Simulation summary

Formula  Space group  Method  Bulk modulus B0 [GPa]
scandium titanium telluride Sc₆TiTe₂  P-62m  MACE-MPA-0 (machine-learned potential)  53
NbVCN  Pmm2  PET-OMat-S (machine-learned potential)  306